First-principles data

the study of doping limits (r2SCAN+rVV10, against HSE06's band edges) predicts that Cd₄TeSe₃ (Pmm2, no. 25) has an n-type doping limit below the CBM of -0.74 eV and an E_pin(p-type) − E_VBM of -0.19 eV. HSE06 gives NaBi5Nb4O18 (Cm) an E_form of -2.0 eV per atom. r2SCAN+rVV10 predicts that ZnGa₂GeN₄ (I-42m, no. 121) has an average volume per atom of 11 Å³/atom. HSE06 gives Ba3OsN3 (P63/m) a theoretical smallest direct band-gap energy E_g,dir of 0.54 eV. r2SCAN predicts that LaZrPt(001) surface (P4/nmm, no. 129) has a surface energy γ of 1.0 J m-2. r2SCAN predicts that Mg₂IrCu₃ (R-3m, no. 166) has a shear modulus of 52 GPa and a modulus of elasticity of 138 GPa. HSE06 gives CsGdSiS4 (P212121) a theoretical smallest direct band-gap energy E_g,dir of 3.96 eV. r2SCAN+rVV10 gives Pb₄TeCl₆ (Imm2, no. 44) a magnetic moment per atom of 0.0 μB/atom.